When Pt3CuSn6 [R-3m, No. 166] is calculated with PET-OMat-S (machine-learned potential) (remark: without LO-TO splitting), the highest Γ-point phonon frequency is 209 cm-1.
When Sc2Bi2TeSe [P4mm, No. 99] is calculated with PET-OMAD-S (machine-learned potential) (remark: without LO-TO splitting), the highest Γ-point phonon frequency is 232 cm-1.